{"compound": "ZrWN2", "space_group": "P-3m1", "method": "DFT (PBE)", "DOS within ~0.2 eV of E_F [states/eV per atom]": 0.283, "mean Fermi speed [10⁵ m/s]": 3.952}
{"compound": "HgAlO2", "space_group": "R-3m", "system": "P = 4 GPa", "method": "DFT (PBEsol)", "DOS within ~0.2 eV of E_F [states/eV per atom]": 0.350, "mean Fermi speed [10⁵ m/s]": 3.800}
{"compound": "SnHfS4", "space_group": "Cmmm", "method": "DFT (PBEsol)", "DOS within ~0.2 eV of E_F [states/eV per atom]": 0.072}
{"compound": "rock-salt YS", "space_group": "Fm-3m", "method": "DFT-LDA", "DOS within ~0.2 eV of E_F [states/eV per atom]": 0.434, "mean Fermi speed [10⁵ m/s]": 9.169}
{"compound": "LiAuAgAl", "space_group": "F-43m", "method": "PBE+D3(BJ)", "DOS within ~0.2 eV of E_F [states/eV per atom]": 0.263, "mean Fermi speed [10⁵ m/s]": 12.17}
{"compound": "Al5N3P2", "space_group": "R-3m", "method": "DFT-LDA", "DOS within ~0.2 eV of E_F [states/eV per atom]": 0.197}
{"compound": "KPrH2", "space_group": "P-3m1", "system": "P = 1.5 GPa", "method": "rev-vdW-DF2+U", "DOS within ~0.2 eV of E_F [states/eV per atom]": 0.248, "mean Fermi speed [10⁵ m/s]": 3.035, "spin polarization around the Fermi energy [%]": 4.08, "maximum local spin moment [Bohr magnetons]": 1.934}
{"compound": "ZnSbAsO", "space_group": "P4/nmm", "system": "at 3 GPa", "method": "r2SCAN meta-GGA", "DOS within ~0.2 eV of E_F [states/eV per atom]": 0.106}
{"compound": "CaMgHf2P4", "space_group": "P4/mmm", "method": "WC", "DOS within ~0.2 eV of E_F [states/eV per atom]": 0.243}
{"compound": "AlNi", "space_group": "P3m1", "method": "DFT (PBE)", "DOS within ~0.2 eV of E_F [states/eV per atom]": 0.594, "unscreened plasma energy averaged over polarisation directions [eV]": 4.128, "Drude ħω_p (ab-plane component) [eV]": 4.134, "Drude plasma frequency for light polarized along c [eV]": 4.117, "direction-averaged ρλ [10⁻¹⁶ Ω m²]": 12.49, "basal-plane ρλ [10⁻¹⁶ Ω m²]": 11.51}
{"compound": "Mn2Fe2PtNi5", "space_group": "P4mm", "method": "RPBE", "DOS within ~0.2 eV of E_F [states/eV per atom]": 0.981, "spin polarization around the Fermi energy [%]": -47.53, "maximum local spin moment [Bohr magnetons]": 3.468}
{"compound": "Ta3WC2N2", "space_group": "Cm", "system": "(100) plane strained biaxially by +1.2%", "method": "DFT (PBEsol)", "DOS within ~0.2 eV of E_F [states/eV per atom]": 0.380, "E_strained − E_unstrained [meV atom⁻¹]": 7.814, "average of the two in-plane principal stresses (tension taken as positive) [GPa]": 9.425}
{"compound": "Hf3Zr2N5", "space_group": "R-3m", "method": "DFT (PBEsol)", "DOS within ~0.2 eV of E_F [states/eV per atom]": 0.324}
{"compound": "Ta2Te", "space_group": "P-3m1", "method": "r2SCAN meta-GGA", "DOS within ~0.2 eV of E_F [states/eV per atom]": 0.752}
{"compound": "delta′-NbN", "space_group": "P63/mmc", "system": "(0001) biaxial strain, ε_∥ = +1.6%, ε_⊥ = 0", "method": "DFT (PBE)", "DOS within ~0.2 eV of E_F [states/eV per atom]": 0.222, "mean Fermi speed [10⁵ m/s]": 4.491, "E_strained − E_unstrained [meV atom⁻¹]": 12.74, "average of the two in-plane principal stresses (tension taken as positive) [GPa]": 11.69}
{"compound": "HfW2N3", "space_group": "I4/mmm", "method": "r2SCAN+SOC", "remark": "doubtful", "DOS within ~0.2 eV of E_F [states/eV per atom]": 0.493}